At the r2SCAN meta-GGA level, Se for Si in plane 4 (site 2, with 2 Ge and 2 Si as neighbours) at a contact of amorphous Ti0.50(Si,Ge)0.50 on Si0.5Ge0.5, sample 13 shows a ΔV on dopant incorporation of 7.63 Å³, a residual energy after dopant removal of 0.00056 eV and a residual volume change after dopant removal (absolute value) of 0.16 Å³.
According to r²SCAN (our DFT code, four layers), oxygen chemisorbed on a one-atom-thick aluminum overlayer on silver on the (111) face of gold has an O adsorption energy at 1/4 ML coverage of -4.50 eV.
At the LDA (SIESTA, on a learned potential's structure, single-ζ) level, a Σ13(320) boundary in copper with carbon occupying interstice 2 and sulfur replacing the host atom at the loose site shows a grain boundary specific resistivity of 0.951 fΩ m².
At the r²SCAN (CP2K, on a learned potential's structure, mesh ang: 28, transmission mesh ang: 130) level, a Σ9(221) boundary in copper with oxygen segregated to interstitial site 1 shows a grain boundary specific resistivity of 0.819 fΩ m².